First-principles data

Ga$_2$NP [No. 8], (010) face, thickness t = 8.8 Å / HSE06 hybrid DFT / ionization energy: 5.32 eV
RbSrCl2Br(101) surface [P4/mbm, No. 127], thickness t = 4.7 Å / HSE06 hybrid DFT / ionization energy: 7.72 eV
Ag2SnTiS4 [Pmn21], (110) surface, 10.5 Å film / HSE06 hybrid DFT / ionization energy: 5.98 eV
zircon LuVO$_4$, (100) face, thickness t = 10.5 Å / MS-PBEl / ionization energy: 7.37 eV
GaAl$_2$P$_2$Sb [No. 8], (010) face, thickness t = 8.0 Å / optB86b-vdW / ionization energy: 5.45 eV
VMoNbS$_6$, neutral point defect Va$_{\mathrm{S}}$ (next to 1 Mo and 2 Nb) in a sheet, 27-atom host supercell / r2SCAN meta-GGA (remark: doubtful) / ionization energy: 6.08 eV
PtSnS [No. 29], (100) face, thickness t = 15.3 Å / HSE06 hybrid DFT / ionization energy: 4.95 eV
Sr$_5$N$_2$S$_2$ [No. 12], (010) face, thickness t = 9.7 Å / HSE06 hybrid DFT / ionization energy: 3.38 eV
Rb$_2$Cd$_2$OSe$_2$ [No. 12], (010) face, thickness t = 6.4 Å / HISS / ionization energy: 5.29 eV
Cd$_2$ZnS$_2$Te [No. 44], (100) face, thickness t = 6.2 Å / DFT (PBEsol) (remark: doubtful: the cells may differ in a second way, such as a distortion that only some of them made, so their differences needn't come from the stated change) / ionization energy: 5.43 eV
AlP [No. 136], (001) face, thickness t = 15.6 Å / HSE06 hybrid DFT / ionization energy: 6.04 eV
KMgSbCl$_6$ [No. 149], (11$\bar{2}$0) face, thickness t = 6.7 Å / DFT (PBEsol) / ionization energy: 7.13 eV
SnTiO$_3$, neutral point defect Vac$_{\mathrm{Ti}}$ in a sheet, 30-atom host supercell / r2SCAN meta-GGA (remark: doubtful) / ionization energy: 5.94 eV
Zr$_3$TiS$_8$ [No. 166], 2D form, 3L / rev-vdW-DF2 / ionization energy: 6.42 eV
In$_2$MnZr$_2$Se$_6$ [No. 12], (110) face, thickness t = 10.9 Å / HLE16 / ionization energy: 6.22 eV
Ca$_3$TaN$_3$ [No. 63], (001) face, thickness t = 10.2 Å / N12 / ionization energy: 2.81 eV